PET-OMat-S (machine-learned potential) run on gamma''-Ni3Nb (I4/mmm), (100) surface, 5.5 Å film finished: surface energy per unit area = 2.53 J/m^2
DFT-PBEsol run on rhombohedral cesium dichloroiodide(11-20) surface (R-3m, no. 166), slab thickness = 9.0 Å (remark: doubtful: it includes the strain energy of another functional's geometry) finished: surface energy per unit area = 0.07 J/m^2
PET-OMAD-S (machine-learned potential) run on orthorhombic Hf4NbC3N2(010) surface (Imm2, no. 44), slab thickness = 6.8 Å finished: surface energy per unit area = 1.75 J/m^2
DFT-PBE run on CoCu2 (Fm-3m), (111) surface, 16.0 Å film (remark: doubtful: the cells may differ in a second way, such as a distortion that only some of them made, so their differences needn't come from the stated change) finished: surface energy per unit area = 0.12 J/m^2
MACE-MPA-0 (machine-learned potential) run on tetragonal YTi2S4I(101) surface (P4/mmm, no. 123), slab thickness = 4.1 Å finished: surface energy per unit area = 0.22 J/m^2
SevenNet-0+D3(BJ) (machine-learned potential) run on vacancy-ordered double perovskite potassium hexabromoplatinate(IV), (111) face, slab thickness = 12.2 Å finished: surface energy per unit area = 0.18 J/m^2
DFT-PBEsol run on MgWO4 (I41/amd), (110) surface, 7.1 Å film finished: surface energy per unit area = 0.65 J/m^2
DFT-PBEsol run on orthorhombic Ta2NbWMo2(010) surface (Cmm2, no. 35), slab thickness = 4.6 Å finished: surface energy per unit area = 2.87 J/m^2
vdW-DF-C09 run on orthorhombic-I hafnium oxide(001) surface (Pbca, no. 61), slab thickness = 5.0 Å (remark: doubtful: it includes the strain energy of another functional's geometry) finished: surface energy per unit area = 1.97 J/m^2
SevenNet-l3i5 (machine-learned potential) run on tetragonal lithium gallate(001) surface (P4_12_12, no. 92), slab thickness = 6.4 Å finished: surface energy per unit area = 1.28 J/m^2
PW91 run on yuanjiangite (AuSn), (11-20) face, slab thickness = 8.6 Å (remark: doubtful: it includes the strain energy of another functional's geometry) finished: surface energy per unit area = 0.55 J/m^2
DFT-r2SCAN run on cubic NiCu2(110) surface (Fm-3m, no. 225), slab thickness = 5.6 Å finished: surface energy per unit area = 1.49 J/m^2